At the WC level, Li2TcF6 (No. 164) shows an E_f of -2.40 eV atom⁻¹.